Relaxed structures from a DFT study of these cases:
- B on C's site with added H near the interface of SiO2 on 4H-SiC(11-20)
- B on C's site near the interface of SiO2 on 4H-SiC(11-20)

They can include metastable forms and reference structures, such as a clean host or a free molecule. Learned potentials proposed many of the starting structures, and made any amorphous part.

A periodic cell (BC79H4O57Si106, charge +1), relaxed in r2SCAN:
247
Lattice="10.6618 0 0 0 10.0772 0 0.455 0.5969 26.1351" pbc="T T T"
C 8.096 2.127 0.507
Si 2.8 0.178 0.609
C 2.817 2.097 0.57
C 4.545 7.096 0.641
C 6.413 9.534 0.623
Si 8.112 0.229 0.711
Si 6.323 2.743 0.748
Si 4.565 5.204 0.692
C 10.046 7.242 0.742
Si 6.338 7.639 0.658
Si 1.014 2.656 0.758
C 0.93 4.552 0.761
C 6.332 4.614 0.794
Si 9.917 5.372 0.765
C 1.084 9.536 0.754
Si 1.172 7.691 0.882
Si 9.014 2.751 2.118
Si 0.121 0.196 2.215
Si 5.442 0.171 2.153
C 5.455 2.059 2.24
Si 3.692 2.691 2.165
C 3.679 4.574 2.219
C 9.02 4.642 2.25
C 7.264 7.127 2.217
Si 3.714 7.734 2.235
Si 9.04 7.792 2.228
C 3.67 9.638 2.182
C 9.011 9.679 2.222
C 0.112 2.08 2.251
Si 1.907 5.185 2.269
Si 7.242 5.244 2.288
C 1.979 7.054 2.364
Si 2.794 0.192 3.728
Si 8.121 0.22 3.745
C 2.786 2.085 3.721
C 8.126 2.113 3.704
C 6.351 9.64 3.714
Si 1.005 2.706 3.777
Si 6.344 2.707 3.76
C 1.009 4.587 3.802
C 6.341 4.596 3.796
Si 4.571 5.225 3.76
Si 9.902 5.238 3.787
C 4.605 7.124 3.765
C 9.908 7.139 3.778
Si 1.028 7.745 3.811
Si 6.372 7.756 3.754
C 1.021 9.634 3.754
Si 0.125 0.196 5.292
Si 5.457 0.194 5.263
C 0.119 2.086 5.31
C 5.454 2.087 5.294
Si 3.676 2.712 5.266
Si 9.008 2.721 5.271
C 3.679 4.602 5.3
C 9.009 4.608 5.316
Si 1.904 5.232 5.318
Si 7.234 5.236 5.316
C 1.913 7.127 5.34
C 7.243 7.132 5.306
Si 3.69 7.752 5.293
Si 9.014 7.762 5.305
C 3.682 9.64 5.273
C 9.007 9.652 5.289
Si 2.791 0.198 6.807
Si 8.12 0.204 6.822
C 2.785 2.093 6.81
C 8.116 2.097 6.821
Si 1.008 2.717 6.839
Si 6.34 2.718 6.825
Si 4.568 5.238 6.834
Si 9.899 5.241 6.842
C 4.572 7.131 6.837
C 9.901 7.137 6.849
Si 6.346 7.758 6.835
C 1.013 9.647 6.838
C 6.345 9.645 6.812
C 1.012 4.606 6.855
C 6.342 4.607 6.851
Si 1.016 7.759 6.854
Si 5.456 0.2 8.343
Si 3.669 2.722 8.341
C 3.678 9.646 8.348
Si 10.78 0.206 8.37
C 5.448 2.097 8.365
C 10.774 2.099 8.385
Si 9.002 2.724 8.361
C 3.677 4.611 8.376
C 9.006 4.611 8.379
Si 1.9 5.241 8.382
Si 7.233 5.244 8.375
C 1.9 7.137 8.397
C 7.23 7.136 8.388
Si 3.679 7.76 8.367
Si 9.004 7.764 8.375
C 9.008 9.652 8.369
C 2.767 2.096 9.867
C 8.11 2.102 9.91
Si 0.996 2.725 9.919
Si 6.335 2.724 9.893
C 1.006 4.612 9.924
C 6.346 4.615 9.922
Si 4.569 5.243 9.909
Si 9.894 5.248 9.903
C 4.573 7.133 9.912
C 9.883 7.143 9.923
Si 0.995 7.769 9.914
Si 6.347 7.762 9.927
C 6.357 9.647 9.881
C 1.002 9.659 9.921
Si 2.778 10.284 9.869
Si 8.13 10.283 9.904
C 5.428 2.095 11.424
Si 3.653 2.723 11.38
Si 8.987 2.73 11.444
C 3.676 4.594 11.441
C 9.012 4.622 11.45
Si 1.91 5.246 11.441
Si 7.233 5.268 11.442
C 1.88 7.14 11.446
Si 3.644 7.768 11.416
C 3.678 9.653 11.38
Si 5.452 10.273 11.379
C 10.755 2.115 11.494
C 7.226 7.157 11.508
Si 9.013 7.779 11.465
C 9.012 9.665 11.468
Si 10.802 10.294 11.474
C 2.71 2.102 12.859
Si 6.307 2.736 12.945
Si 9.946 5.269 12.947
Si 2.885 10.304 12.947
C 8.067 2.099 12.993
Si 0.994 2.757 13.027
C 6.333 4.617 12.999
C 1.07 4.657 13.023
Si 4.517 5.208 13.011
C 9.936 7.154 13.009
Si 1.053 7.785 12.988
C 1.074 9.655 13.034
C 6.311 9.693 12.953
Si 8.082 10.279 12.993
Si 6.313 7.807 13.073
B 4.443 7.196 13.171
Si 5.153 10.387 14.225
C 3.538 7.672 14.302
C 5.292 2.158 14.417
Si 3.507 2.656 14.381
Si 8.98 2.737 14.444
Si 7.341 5.287 14.376
C 9.052 4.619 14.476
Si 1.992 5.354 14.547
Si 9.031 7.742 14.54
C 9 9.594 14.483
Si 10.745 10.233 14.528
C 10.733 2.056 14.58
C 3.682 4.521 14.615
C 7.294 7.138 14.591
C 2.129 7.287 14.555
H 8.517 9.972 15.396
H 2.91 2.023 15.586
O 5.615 2.782 15.703
O 5.361 9.611 15.651
O 0.977 5.106 15.782
O 9.765 6.96 15.831
Si 4.247 8.449 15.833
O 6.403 5.162 15.897
Si 10.037 5.339 15.914
O 0.637 9.497 15.883
O 8.472 2.365 15.975
O 0.36 2.478 15.98
Si 4.928 4.259 15.981
Si 1.593 8.225 16.185
Si 6.554 6.865 16.268
O 5.01 7.21 16.55
O 2.983 8.973 16.644
Si 9.712 2.819 16.953
O 9.626 4.448 17.213
O 4.383 4.495 17.45
O 1.226 7.325 17.483
O 7.372 7.084 17.623
O 9.711 2.064 18.343
Si 4.546 4.204 19.04
Si 1.563 7.642 19.048
Si 7.222 7.932 19.032
O 5.774 8.663 18.962
O 8.534 8.879 19.074
O 3.142 7.958 19.192
O 3.972 2.748 19.332
O 6.118 4.288 19.389
O 0.56 8.846 19.444
O 3.885 10.335 19.588
Si 4.369 8.827 19.777
Si 9.349 2.098 19.923
O 3.734 5.307 19.864
O 1.326 6.358 20.007
O 7.796 2.44 20.141
Si 9.78 9.184 20.089
Si 3.34 1.594 20.253
O 1.734 1.783 20.274
O 7.251 7.032 20.346
O 9.685 0.649 20.502
O 10.253 3.161 20.724
Si 6.878 3.642 20.678
Si 2.482 5.589 20.857
Si 1.054 2.825 21.32
O 4.618 8.45 21.324
O 1.889 4.204 21.399
O 7.749 4.769 21.418
O 9.662 8.356 21.449
O 5.767 3.164 21.718
O 3.725 1.643 21.816
Si 7.209 6.246 21.757
O 3.051 6.471 22.091
O 5.687 6.256 22.31
Si 4.426 7.271 22.419
Si 4.986 2.138 22.677
O 1.014 2.201 22.82
O 8.163 6.897 22.881
Si 8.977 8.298 22.9
O 5.907 0.874 22.997
O 7.959 9.509 23.182
Si 7.194 0.637 23.943
O 8.073 2.007 23.914
O 4.396 7.925 23.888
O 4.519 2.881 24.018
O 10.038 3.747 24.017
O 10.163 8.278 23.995
Si 0.851 3.099 24.16
O 2.211 3.999 24.32
O 7.592 4.553 24.428
Si 8.641 3.291 24.729
Si 3.632 3.666 25.103
Si 3.955 8.373 25.368
Si 10.306 9 25.422
O 6.465 10.486 25.397
O 4.313 5.099 25.504
Si 7.773 5.803 25.485
O 7.454 7.432 25.468
O 0.966 9.979 25.53
O 3.864 10.011 25.466
O 9.141 10.126 25.523
O 0.741 2.458 25.645
H 6.005 2.899 25.722
O 9.385 5.661 25.656
O 2.469 7.762 25.696
H 1.911 5.542 26.024

A periodic cell (BC79H4O57Si106, net moment 1 μB), relaxed in r2SCAN:
247
Lattice="10.6618 0 0 0 10.0772 0 0.455 0.5969 26.1351" pbc="T T T"
C 8.089 2.097 0.509
Si 2.808 0.149 0.607
C 2.829 2.068 0.551
C 4.554 7.069 0.638
C 6.414 9.507 0.646
Si 8.113 0.2 0.72
Si 1.021 2.618 0.747
C 0.933 4.515 0.748
Si 4.567 5.18 0.697
C 10.055 7.208 0.725
Si 6.346 7.61 0.657
C 1.092 9.5 0.743
Si 6.321 2.714 0.758
C 6.333 4.586 0.798
Si 9.921 5.337 0.758
Si 1.182 7.654 0.862
Si 9.022 2.712 2.117
Si 5.452 0.13 2.175
Si 0.131 0.155 2.209
C 0.123 2.038 2.24
C 5.462 2.019 2.245
Si 3.7 2.652 2.162
C 3.688 4.535 2.215
C 9.03 4.602 2.241
C 7.277 7.09 2.207
Si 3.724 7.697 2.229
Si 9.053 7.753 2.22
C 3.679 9.601 2.178
C 9.021 9.64 2.22
Si 1.915 5.143 2.259
Si 7.252 5.207 2.289
C 1.989 7.013 2.34
Si 2.807 0.146 3.729
Si 8.136 0.173 3.749
C 2.8 2.038 3.715
C 8.14 2.066 3.701
C 4.621 7.077 3.746
C 1.036 9.587 3.741
C 6.366 9.593 3.722
Si 1.019 2.659 3.771
Si 6.359 2.661 3.768
C 1.023 4.539 3.786
C 6.357 4.55 3.792
Si 4.586 5.177 3.757
Si 9.918 5.19 3.78
C 9.923 7.091 3.76
Si 1.044 7.697 3.792
Si 6.387 7.71 3.751
Si 0.145 0.142 5.287
Si 5.475 0.14 5.277
C 0.139 2.031 5.299
C 5.476 2.034 5.299
Si 3.697 2.657 5.269
Si 9.029 2.667 5.272
C 3.699 4.546 5.289
C 9.03 4.553 5.305
Si 1.925 5.176 5.305
Si 7.254 5.181 5.316
C 1.933 7.071 5.304
C 7.264 7.077 5.292
Si 3.71 7.697 5.278
Si 9.033 7.707 5.294
C 3.7 9.586 5.266
C 9.026 9.598 5.282
C 2.814 2.031 6.808
C 8.142 2.036 6.818
Si 1.036 2.654 6.834
Si 6.366 2.657 6.84
C 1.038 4.541 6.833
C 6.37 4.545 6.847
Si 4.596 5.176 6.827
Si 9.927 5.178 6.834
C 4.597 7.069 6.802
C 9.926 7.075 6.824
Si 1.041 7.696 6.821
Si 6.369 7.696 6.828
C 1.036 9.585 6.822
C 6.367 9.585 6.817
Si 2.815 10.213 6.812
Si 8.142 10.22 6.823
C 1.929 7.065 8.331
Si 3.711 7.686 8.337
C 3.707 9.576 8.344
C 0.148 2.027 8.374
C 5.486 2.029 8.382
Si 3.706 2.652 8.351
Si 9.037 2.654 8.364
C 3.714 4.539 8.361
C 9.041 4.541 8.365
Si 1.937 5.17 8.359
Si 7.267 5.175 8.38
C 7.26 7.069 8.366
Si 9.026 7.695 8.355
C 9.032 9.584 8.356
Si 0.146 10.215 8.364
Si 5.483 10.209 8.366
C 4.619 7.053 9.845
Si 1.02 7.69 9.843
C 2.817 2.016 9.873
C 8.158 2.027 9.915
Si 1.047 2.642 9.913
Si 6.38 2.65 9.928
C 1.052 4.527 9.89
C 6.397 4.538 9.924
Si 4.617 5.162 9.903
Si 9.942 5.17 9.889
C 9.904 7.065 9.886
Si 6.379 7.686 9.916
C 1.035 9.579 9.899
C 6.378 9.578 9.906
Si 2.817 10.206 9.882
Si 8.154 10.208 9.9
C 1.923 7.05 11.288
Si 3.717 2.62 11.41
Si 9.056 2.653 11.448
C 3.741 4.491 11.426
C 9.077 4.544 11.438
Si 1.98 5.16 11.399
Si 3.699 7.679 11.351
Si 9.053 7.692 11.443
C 3.706 9.574 11.397
C 9.049 9.578 11.436
Si 5.48 10.204 11.448
C 5.501 2.023 11.477
C 10.821 2.016 11.483
Si 7.286 5.172 11.467
C 7.238 7.069 11.502
Si 10.832 10.192 11.463
C 2.805 1.955 12.895
Si 10.029 5.188 12.925
Si 1.25 7.669 12.893
C 8.163 2.028 13.008
Si 6.395 2.644 13.041
Si 1.094 2.654 13.007
C 1.141 4.534 12.973
C 6.461 4.52 13.027
Si 4.65 5.063 13.009
C 10.057 7.068 12.967
C 1.08 9.544 13.027
C 6.375 9.612 12.984
Si 2.851 10.153 12.98
Si 8.137 10.206 12.956
B 4.315 7 13.073
Si 6.263 7.72 13.06
C 2.742 6.939 13.915
Si 3.647 2.451 14.434
Si 2.231 5.228 14.384
Si 9.074 7.722 14.399
C 9.067 9.546 14.43
Si 9.07 2.715 14.451
C 9.143 4.632 14.492
Si 7.336 5.271 14.519
C 3.806 9.544 14.454
Si 10.786 10.179 14.527
C 5.451 1.972 14.57
C 10.814 2.006 14.567
C 3.826 4.304 14.568
C 7.342 7.129 14.568
Si 5.517 10.175 14.57
Si 3.468 7.927 15.238
H 8.547 9.889 15.332
H 2.962 1.896 15.623
O 1.192 5.25 15.671
Si 10.251 5.289 15.835
O 10.117 7.069 15.784
O 6.316 9.46 15.83
O 0.492 2.492 15.939
O 5.565 2.607 15.897
O 6.46 4.96 15.868
O 8.596 2.374 16.007
Si 5.031 4.184 15.988
O 4.813 7.348 16.02
Si 6.378 7.824 16.037
O 0.506 9.533 16.017
O 2.321 7.822 16.409
Si 0.754 8.033 16.552
Si 9.865 2.828 16.938
O 9.88 4.47 17.187
O 4.324 4.559 17.386
O 7.123 7.496 17.453
O 0.471 7.506 18.031
O 9.86 2.105 18.355
Si 4.334 4.412 18.985
Si 7.09 8.13 18.953
O 5.593 8.766 19.052
O 8.402 9.103 19.066
O 2.867 8.216 19.154
O 3.866 2.934 19.366
Si 1.286 7.948 19.375
O 5.846 4.616 19.505
O 3.786 10.509 19.598
O 7.716 2.804 19.723
O 3.359 5.479 19.707
O 0.45 9.287 19.737
Si 9.235 2.306 19.84
Si 4.165 8.97 19.783
O 7.275 7.136 20.204
Si 9.555 9.463 20.17
Si 3.24 1.766 20.259
O 1.632 1.941 20.264
O 1.161 6.735 20.433
O 9.296 0.903 20.607
Si 6.771 3.808 20.554
O 10.128 3.313 20.724
Si 2.331 5.73 20.943
Si 0.921 2.946 21.317
O 7.688 4.864 21.339
O 4.33 8.552 21.336
O 1.72 4.339 21.439
O 9.46 8.554 21.47
O 5.87 3.069 21.641
Si 7.197 6.362 21.62
O 3.65 1.803 21.819
O 5.673 6.41 22.149
O 3.082 6.405 22.201
Si 4.383 7.339 22.406
Si 4.974 2.193 22.64
O 0.933 2.24 22.782
O 8.13 6.915 22.817
Si 8.877 8.338 22.937
O 5.792 0.877 23.039
O 7.812 9.477 23.295
O 8.01 1.994 23.919
O 4.447 7.939 23.894
Si 7.086 0.657 23.98
O 4.572 2.993 23.971
O 10.009 3.728 24.042
O 10.11 8.286 23.979
Si 0.826 3.086 24.159
O 2.203 3.964 24.309
O 7.575 4.536 24.427
Si 8.608 3.265 24.735
Si 3.634 3.667 25.089
Si 3.969 8.351 25.369
Si 10.302 8.979 25.417
O 4.29 5.103 25.512
Si 7.767 5.776 25.488
O 7.453 7.404 25.46
O 0.975 9.942 25.514
O 3.863 9.986 25.461
O 9.15 10.114 25.533
O 6.42 10.522 25.457
O 0.743 2.421 25.634
H 5.995 2.897 25.73
O 9.378 5.639 25.654
O 2.481 7.731 25.673
H 1.914 5.509 26.012

A periodic cell (BC79H4O57Si106, charge +1), relaxed in r2SCAN:
247
Lattice="10.6618 0 0 0 10.0772 0 0.455 0.5969 26.1351" pbc="T T T"
C 8.094 2.108 0.507
Si 2.811 0.162 0.601
C 2.833 2.081 0.552
C 4.558 7.082 0.637
C 6.419 9.519 0.643
Si 8.118 0.213 0.715
Si 1.025 2.632 0.746
C 0.938 4.528 0.748
Si 4.571 5.192 0.693
C 10.059 7.22 0.724
Si 6.349 7.622 0.653
C 1.096 9.513 0.739
Si 6.325 2.727 0.754
C 6.337 4.598 0.795
Si 9.925 5.35 0.754
Si 1.185 7.667 0.859
Si 9.026 2.726 2.111
Si 5.456 0.144 2.167
Si 0.135 0.169 2.202
C 5.466 2.033 2.244
C 0.127 2.053 2.241
Si 3.705 2.666 2.158
C 3.692 4.549 2.216
C 9.034 4.616 2.241
C 7.281 7.103 2.206
Si 3.727 7.711 2.225
Si 9.056 7.767 2.214
C 3.683 9.615 2.174
C 9.026 9.653 2.217
Si 1.919 5.158 2.256
Si 7.256 5.22 2.284
C 1.993 7.027 2.34
Si 2.811 0.162 3.719
Si 8.139 0.188 3.74
C 2.804 2.054 3.716
C 8.144 2.08 3.7
C 4.624 7.092 3.748
Si 6.391 7.724 3.745
C 1.04 9.601 3.738
C 6.37 9.608 3.718
Si 1.023 2.674 3.767
Si 6.363 2.676 3.762
C 1.028 4.554 3.788
C 6.36 4.565 3.792
Si 4.59 5.192 3.754
Si 9.921 5.204 3.776
C 9.927 7.105 3.76
Si 1.047 7.712 3.787
Si 0.148 0.158 5.277
Si 5.479 0.156 5.264
C 0.143 2.047 5.3
C 5.479 2.049 5.298
Si 3.701 2.675 5.264
Si 9.032 2.682 5.265
C 3.703 4.564 5.295
C 9.033 4.567 5.306
Si 1.929 5.193 5.302
Si 7.258 5.196 5.311
C 1.937 7.087 5.306
C 7.267 7.092 5.292
Si 3.712 7.715 5.273
Si 9.036 7.722 5.287
C 3.704 9.603 5.26
C 9.03 9.613 5.278
Si 2.819 0.156 6.794
Si 8.146 0.157 6.81
C 2.818 2.051 6.812
C 8.146 2.05 6.817
Si 1.039 2.671 6.828
Si 6.37 2.672 6.832
C 1.042 4.558 6.838
C 6.372 4.561 6.849
Si 4.6 5.195 6.827
Si 9.93 5.192 6.829
C 4.6 7.088 6.81
C 9.928 7.089 6.824
Si 1.044 7.713 6.815
Si 6.372 7.713 6.819
C 1.04 9.602 6.817
C 6.372 9.6 6.81
Si 3.711 2.681 8.347
C 1.932 7.082 8.335
Si 3.71 7.711 8.334
Si 9.027 7.707 8.346
C 3.709 9.602 8.328
C 9.037 9.596 8.349
Si 5.487 10.227 8.346
C 0.152 2.044 8.376
C 5.488 2.046 8.381
Si 9.04 2.667 8.357
C 3.719 4.566 8.377
C 9.043 4.553 8.368
Si 1.938 5.188 8.359
Si 7.269 5.187 8.374
C 7.26 7.081 8.365
Si 0.148 10.232 8.351
Si 1.018 7.708 9.833
Si 2.815 10.255 9.842
C 8.159 2.035 9.913
C 2.823 2.07 9.883
Si 1.044 2.662 9.911
Si 6.383 2.661 9.918
C 1.054 4.545 9.903
C 6.394 4.549 9.928
Si 4.623 5.192 9.913
Si 9.941 5.179 9.888
C 4.617 7.079 9.871
C 9.906 7.073 9.883
Si 6.382 7.703 9.9
C 1.043 9.599 9.888
C 6.387 9.59 9.89
Si 8.163 10.216 9.884
C 1.911 7.071 11.296
Si 3.658 7.762 11.321
C 3.702 9.628 11.33
Si 3.724 2.643 11.434
Si 9.053 2.649 11.444
C 9.073 4.539 11.443
Si 1.968 5.179 11.411
Si 9.066 7.693 11.434
C 9.063 9.577 11.425
Si 5.486 10.215 11.413
Si 10.842 10.191 11.45
C 5.501 2.036 11.477
C 10.819 2.01 11.484
C 3.758 4.575 11.488
Si 7.288 5.163 11.461
C 7.249 7.058 11.486
C 2.809 1.925 12.909
Si 10.019 5.168 12.932
Si 1.216 7.651 12.899
C 6.4 9.58 12.939
Si 2.869 10.101 12.932
Si 8.156 10.197 12.936
C 8.15 2.025 13.01
Si 1.085 2.624 13.007
Si 6.377 2.627 13.045
C 1.132 4.504 12.976
C 6.44 4.539 13.047
C 10.041 7.051 12.971
Si 6.348 7.694 13.025
C 1.087 9.526 13.031
Si 4.644 5.086 13.097
B 4.178 7.352 13.19
C 2.704 6.853 13.923
C 3.932 9.209 14.217
Si 3.644 2.423 14.441
Si 2.201 5.16 14.398
Si 9.069 7.703 14.41
C 9.062 9.529 14.424
Si 9.065 2.695 14.461
C 9.139 4.613 14.5
Si 7.344 5.24 14.542
Si 5.529 10.087 14.518
Si 10.784 10.162 14.53
C 5.426 1.902 14.564
C 10.807 1.987 14.572
C 3.832 4.288 14.601
C 7.323 7.102 14.571
Si 3.45 7.83 15.286
H 8.543 9.882 15.323
H 2.958 1.871 15.632
O 1.176 5.227 15.684
O 10.095 7.05 15.791
O 6.285 9.412 15.819
O 0.481 2.476 15.942
O 5.555 2.535 15.893
O 6.471 4.899 15.882
Si 10.234 5.263 15.855
O 8.588 2.35 16.01
Si 5.045 4.119 16.028
O 0.498 9.514 16.019
O 4.803 7.269 16.056
Si 6.362 7.783 16.063
O 2.289 7.791 16.414
Si 0.72 8.019 16.576
Si 9.853 2.798 16.954
O 9.861 4.443 17.198
O 4.327 4.505 17.405
O 7.128 7.466 17.458
O 0.451 7.482 18.046
O 9.85 2.073 18.363
Si 4.333 4.39 19.016
Si 7.082 8.109 18.967
O 5.58 8.737 19.026
O 2.854 8.207 19.14
O 8.394 9.082 19.064
O 3.866 2.914 19.392
Si 1.278 7.937 19.392
O 5.85 4.608 19.509
O 3.788 10.49 19.602
O 7.713 2.796 19.728
O 3.355 5.469 19.709
O 0.438 9.277 19.73
Si 4.159 8.948 19.779
Si 9.227 2.286 19.856
O 7.259 7.125 20.22
Si 9.543 9.444 20.175
Si 3.238 1.74 20.279
O 1.631 1.915 20.275
O 1.161 6.723 20.445
O 9.277 0.88 20.616
Si 6.772 3.8 20.566
O 10.129 3.291 20.726
Si 2.33 5.714 20.954
Si 0.922 2.926 21.325
O 7.693 4.855 21.347
O 4.332 8.52 21.324
O 1.72 4.32 21.435
O 9.459 8.524 21.466
O 5.856 3.068 21.643
Si 7.195 6.349 21.64
O 3.649 1.777 21.836
O 3.083 6.386 22.211
O 5.672 6.388 22.168
Si 4.383 7.322 22.413
Si 4.974 2.184 22.649
O 0.933 2.231 22.793
O 8.127 6.91 22.832
Si 8.88 8.332 22.941
O 5.803 0.874 23.037
O 7.825 9.482 23.288
O 8.016 2.001 23.916
O 4.446 7.944 23.891
Si 7.098 0.66 23.977
O 4.574 2.99 23.976
O 10.014 3.737 24.039
O 10.118 8.289 23.978
Si 0.829 3.09 24.161
O 2.206 3.969 24.308
O 7.578 4.545 24.426
Si 8.613 3.275 24.73
Si 3.637 3.675 25.087
Si 3.972 8.363 25.366
Si 10.307 8.99 25.413
O 4.294 5.112 25.511
Si 7.772 5.787 25.483
O 7.458 7.416 25.46
O 0.98 9.954 25.511
O 3.868 9.998 25.458
O 9.154 10.124 25.529
O 6.427 10.528 25.453
O 0.743 2.432 25.64
H 5.998 2.903 25.728
O 9.383 5.649 25.651
O 2.485 7.742 25.674
H 1.919 5.521 26.012

A periodic cell (BC79H4O57Si106, charge -1), relaxed in r2SCAN:
247
Lattice="10.6618 0 0 0 10.0772 0 0.455 0.5969 26.1351" pbc="T T T"
C 8.087 2.094 0.51
Si 2.806 0.145 0.61
C 2.826 2.065 0.553
C 4.552 7.066 0.637
C 6.411 9.505 0.645
Si 8.112 0.197 0.723
Si 1.018 2.614 0.749
C 0.93 4.511 0.748
Si 4.565 5.176 0.699
C 10.054 7.205 0.725
Si 6.344 7.607 0.658
C 1.09 9.497 0.743
Si 6.319 2.711 0.761
C 6.331 4.583 0.798
Si 9.918 5.334 0.761
Si 1.181 7.651 0.864
Si 9.02 2.708 2.122
Si 5.451 0.126 2.178
Si 0.13 0.15 2.212
C 0.121 2.034 2.239
C 5.46 2.015 2.245
Si 3.698 2.648 2.166
C 3.687 4.531 2.214
C 9.028 4.598 2.242
C 7.276 7.087 2.205
Si 3.723 7.692 2.231
Si 9.052 7.749 2.223
C 3.678 9.597 2.177
C 9.02 9.636 2.22
Si 1.913 5.139 2.262
Si 7.25 5.203 2.292
C 1.988 7.008 2.338
Si 2.806 0.141 3.734
C 2.798 2.033 3.714
C 8.139 2.061 3.701
C 4.62 7.072 3.743
C 1.034 9.582 3.741
C 6.365 9.589 3.722
Si 8.135 0.168 3.754
Si 1.017 2.654 3.775
Si 6.357 2.656 3.772
C 1.022 4.534 3.785
C 6.356 4.546 3.792
Si 4.585 5.173 3.76
Si 9.916 5.185 3.784
C 9.923 7.087 3.759
Si 1.043 7.692 3.795
Si 6.387 7.705 3.755
Si 0.144 0.137 5.293
Si 5.475 0.135 5.283
C 0.138 2.026 5.299
C 5.475 2.029 5.299
Si 3.696 2.652 5.275
Si 9.027 2.661 5.278
C 3.699 4.541 5.287
C 9.029 4.548 5.304
Si 1.925 5.171 5.309
Si 7.254 5.176 5.321
C 1.933 7.066 5.301
C 7.264 7.072 5.289
Si 3.71 7.692 5.281
Si 9.033 7.702 5.299
C 3.699 9.581 5.265
C 9.025 9.593 5.281
C 2.813 2.024 6.807
C 8.142 2.03 6.817
Si 1.035 2.648 6.84
Si 6.365 2.651 6.847
C 1.038 4.535 6.83
C 6.37 4.54 6.845
Si 4.595 5.17 6.83
Si 9.927 5.172 6.839
C 4.598 7.063 6.797
C 9.926 7.069 6.821
Si 1.042 7.69 6.826
Si 6.369 7.691 6.833
C 1.036 9.579 6.821
C 6.366 9.579 6.817
Si 2.816 10.207 6.82
Si 8.141 10.214 6.83
C 1.931 7.059 8.326
Si 3.713 7.681 8.342
C 3.706 9.569 8.344
C 0.147 2.021 8.373
C 5.486 2.022 8.381
Si 3.705 2.644 8.36
Si 9.037 2.648 8.371
C 3.715 4.532 8.355
C 9.042 4.535 8.363
Si 1.938 5.164 8.364
Si 7.267 5.169 8.385
C 7.262 7.063 8.363
Si 9.027 7.689 8.361
C 9.032 9.579 8.356
Si 0.147 10.209 8.373
Si 5.482 10.202 8.376
C 4.622 7.046 9.835
Si 1.024 7.684 9.848
C 2.816 2.003 9.871
C 8.158 2.022 9.914
Si 1.05 2.635 9.92
Si 6.379 2.643 9.938
C 1.054 4.52 9.886
C 6.399 4.532 9.921
Si 4.617 5.155 9.905
Si 9.945 5.165 9.893
C 9.907 7.06 9.882
Si 6.38 7.681 9.923
C 1.035 9.573 9.899
C 6.378 9.572 9.907
Si 2.82 10.194 9.901
Si 8.153 10.201 9.91
C 1.929 7.042 11.281
Si 3.714 2.607 11.417
C 3.74 4.468 11.407
C 9.082 4.54 11.434
Si 1.987 5.154 11.399
Si 3.708 7.671 11.357
Si 9.054 7.691 11.448
C 3.7 9.569 11.409
C 9.05 9.576 11.44
C 5.501 2.016 11.476
C 10.824 2.013 11.485
Si 9.059 2.648 11.454
Si 7.29 5.173 11.469
C 7.244 7.067 11.498
Si 5.473 10.193 11.465
Si 10.838 10.187 11.476
C 2.806 1.955 12.898
Si 10.038 5.188 12.923
Si 1.272 7.671 12.893
C 8.163 2.023 13.005
Si 6.391 2.642 13.047
Si 1.107 2.655 13.012
C 1.149 4.538 12.972
C 6.468 4.517 13.019
Si 4.651 5.061 12.982
B 4.332 6.97 13.049
C 10.064 7.067 12.963
C 1.085 9.541 13.025
C 6.364 9.613 12.999
Si 8.122 10.197 12.967
Si 6.248 7.724 13.065
Si 2.876 10.144 13.052
C 2.765 6.965 13.91
Si 9.07 2.711 14.445
Si 2.255 5.254 14.382
Si 9.076 7.723 14.392
C 9.074 9.546 14.43
Si 3.638 2.447 14.452
C 3.839 4.316 14.546
C 9.146 4.628 14.485
Si 7.337 5.278 14.511
Si 10.8 10.172 14.527
C 5.448 1.982 14.567
C 10.814 2.001 14.568
C 7.35 7.133 14.567
C 3.732 9.649 14.564
Si 5.436 10.178 14.589
Si 3.465 8.012 15.222
H 8.548 9.882 15.331
H 2.922 2.042 15.671
O 1.201 5.233 15.665
Si 10.261 5.284 15.821
O 10.125 7.058 15.781
O 6.321 9.477 15.821
O 0.485 2.483 15.946
O 5.572 2.622 15.898
O 6.466 4.97 15.865
O 8.589 2.379 16.004
Si 5.033 4.195 15.962
O 4.808 7.376 16.003
Si 6.369 7.846 16.017
O 0.498 9.523 16.025
O 2.315 7.775 16.405
Si 0.761 8.021 16.541
Si 9.859 2.833 16.928
O 9.883 4.473 17.182
O 4.332 4.572 17.375
O 7.113 7.513 17.447
O 0.459 7.518 18.034
O 9.847 2.118 18.355
Si 7.094 8.144 18.938
Si 4.336 4.422 18.964
O 5.604 8.789 19.075
O 8.408 9.116 19.067
O 2.873 8.219 19.151
O 3.875 2.944 19.367
Si 1.288 7.958 19.361
O 5.842 4.628 19.509
O 3.775 10.517 19.598
O 7.704 2.799 19.742
O 3.357 5.48 19.701
O 0.462 9.299 19.745
Si 9.229 2.314 19.837
Si 4.164 8.981 19.778
Si 3.238 1.78 20.25
O 7.288 7.146 20.191
Si 9.564 9.475 20.163
O 1.632 1.962 20.259
O 1.166 6.75 20.431
O 9.306 0.913 20.61
Si 6.763 3.818 20.555
O 10.119 3.324 20.725
Si 2.332 5.739 20.932
Si 0.915 2.961 21.311
O 7.685 4.873 21.336
O 4.315 8.57 21.338
O 1.709 4.356 21.441
O 9.466 8.569 21.47
Si 7.201 6.376 21.604
O 5.864 3.092 21.657
O 3.648 1.811 21.814
O 5.678 6.433 22.138
O 3.089 6.405 22.195
Si 4.381 7.35 22.397
Si 4.969 2.198 22.637
O 0.931 2.251 22.776
O 8.134 6.921 22.808
Si 8.878 8.344 22.931
O 5.794 0.884 23.034
O 7.81 9.479 23.297
O 8.011 1.994 23.921
O 4.444 7.939 23.892
Si 7.083 0.659 23.979
O 4.564 2.982 23.978
O 10.007 3.729 24.046
O 10.108 8.287 23.978
Si 0.826 3.088 24.156
O 2.202 3.967 24.311
O 7.574 4.535 24.428
Si 8.607 3.264 24.739
Si 3.63 3.663 25.093
Si 3.967 8.348 25.369
Si 10.3 8.977 25.419
O 4.291 5.099 25.512
Si 7.765 5.774 25.49
O 7.45 7.401 25.459
O 0.973 9.94 25.513
O 3.86 9.984 25.462
O 9.148 10.111 25.535
O 6.416 10.522 25.456
O 0.744 2.419 25.63
H 5.994 2.898 25.73
O 9.376 5.638 25.655
O 2.479 7.729 25.672
H 1.911 5.506 26.013
